{"compound": "Mg2 Mn1 O3", "space_group": "P3̄m1, no. 164", "method": "HSE06", "calculated band gap [eV]": 4.07}
{"compound": "Al1 Au1 Sr1", "space_group": "P6₃/mmc, no. 194", "method": "r2SCAN", "interband contribution to ε_2 at 3 eV": 2.2, "interband contribution to ε_2 at 5 eV": 4.8}
{"compound": "S2 Te5 Y5", "space_group": "C2/m, no. 12", "method": "r²SCAN+rVV10", "avg. Bader charge (Y) [e]": 1.87, "avg. Bader charge (Te) [e]": -1.30, "avg. Bader charge (S) [e]": -1.41}
{"compound": "Cu2 Ga1 Ru1", "space_group": "P4/mmm, no. 123", "method": "r2SCAN", "E_form [eV atom⁻¹]": -0.11}
{"compound": "YIn", "space_group": "Cmcm", "method": "r2SCAN", "average volume of yttrium atoms by Bader partitioning [Å^3]": 19.1, "average volume of indium atoms by Bader partitioning [Å^3]": 37.5}
{"compound": "Mo1 Ta1 Ti1", "space_group": "C2/m, no. 12", "method": "r2SCAN", "lightness in the CIE L*a*b* color space": 79, "CIELAB a*": 2, "CIELAB yellow-blue coordinate b*": 3, "chroma (C*_ab)": 3}
{"compound": "Ni2 Pr1 Sn2", "space_group": "I4/mmm, no. 139", "method": "r2SCAN", "ρ × λ (worst axis) [×10⁻¹⁶ Ω m²]": 13.4}
{"compound": "Ba2SrGe2", "space_group": "P4/mbm", "method": "r2SCAN", "calculated band gap [eV]": 0.00}
{"compound": "Nb7 Pt1", "space_group": "R3̄m, no. 166", "method": "r2SCAN", "density of states at the Fermi energy [per eV per atom]": 0.58}
{"compound": "O6 Rh1 Sr1 Te1", "space_group": "P312, no. 149", "method": "HSE06", "largest unsigned sphere-projected magnetic moment among rhodium sites [μ_B]": 0.55, "largest unsigned sphere-projected magnetic moment among oxygen sites [μ_B]": 0.12}
{"compound": "Cd2 K2 Pu1 Te4", "space_group": "C2/m, no. 12", "method": "r²SCAN+rVV10", "average volume of potassium atoms by Bader partitioning [Å^3]": 23.5, "average volume of cadmium atoms by Bader partitioning [Å^3]": 22.8, "average volume of plutonium atoms by Bader partitioning [Å^3]": 24.4, "average volume of tellurium atoms by Bader partitioning [Å^3]": 47.9}
{"compound": "Ba4 La1 O12 Zr3", "space_group": "Im3̄m, no. 229", "method": "r2SCAN", "G [GPa]": 73.9, "Young's modulus E [GPa]": 186, "lateral contraction ratio ν": 0.26, "density [g/cm3]": 6.00, "modulus of hydrostatic compression [GPa]": 130, "universal anisotropy": 0.21}
{"compound": "Ca1 N1 Sr1", "space_group": "C2/m, no. 12", "method": "r²SCAN+rVV10", "density of states at the Fermi energy [per eV per atom]": 0.28}
{"compound": "Ca3 Fe1 Mg3 Na1 O24 Si8", "space_group": "P2, no. 3", "method": "r²SCAN+U", "site-projected magnetic moment of Fe [μ_B]": 4.02}
{"compound": "B2 Ge1 Mg1 O6", "space_group": "R3̄, no. 148", "method": "r2SCAN", "d_NN(B–O) [angstrom]": 1.38, "d_NN(Ge–O) [angstrom]": 1.90, "d_NN(Mg–O) [angstrom]": 2.11}
{"compound": "Am4 Au1 Pd3", "space_group": "Pmm2, no. 25", "method": "r2SCAN", "intraband plasma frequency [eV]": 2.97, "rms electron group velocity at E_F [×10⁵ m/s]": 3.90, "resistivity–mean free path product (ρλ) [×10⁻¹⁶ Ω m²]": 24.9, "ħω_p,min [eV]": 2.89, "Drude plasma energy (maximum over directions) [eV]": 3.06, "resistivity scaling figure of merit ρλ for the best axis [×10⁻¹⁶ Ω m²]": 23.6}
{"compound": "RbHgPd2F8", "space_group": "P-1", "method": "r2SCAN", "site-projected magnetic moment of Pd [μ_B]": 0.30}
{"compound": "F6 Na3 Pb1", "space_group": "R3, no. 146", "method": "HSE06", "calculated band gap [eV]": 1.28}
{"compound": "Sn1 Y1", "space_group": "Cmcm, no. 63", "method": "r2SCAN", "volume per atom [A^3/atom]": 27.6}
{"compound": "Ag1 La1 Te2", "space_group": "P2/m, no. 10", "method": "r²SCAN+rVV10", "d_NN(Ag–Te) [angstrom]": 2.81, "d_NN(La–Te) [angstrom]": 3.18}
{"compound": "Ge1 Mn1 O5 Y1", "space_group": "P1̄, no. 2", "method": "r²SCAN+U", "elastic constant C45 [GPa]": 12.0, "elastic constant C46 [GPa]": 6.7, "elastic constant C56 [GPa]": -12.3}
{"compound": "Mg1 Sn3 Te4", "space_group": "P4/mmm, no. 123", "method": "r²SCAN+rVV10", "bulk modulus K [GPa]": 47}
{"compound": "Bi1 Cs1 Na2", "space_group": "Pmmn, no. 59", "method": "r²SCAN+rVV10 shifted to the HSE06 gap", "refractive index n (λ → ∞)": 2.88, "electronic contribution to the dielectric constant": 8.30, "index of refraction at 589 nm": 3.53, "Δn (long-wavelength limit)": 0.172, "birefringence at a wavelength of 589 nm": 0.392, "direct absorption onset at α = 1 μm⁻¹ [eV]": 0.74}
{"compound": "Rb2BeSiO4", "space_group": "Fddd", "method": "r2SCAN", "d_NN(Si–O) [angstrom]": 1.64, "d_NN(Be–O) [angstrom]": 1.65, "d_NN(Rb–O) [angstrom]": 2.99}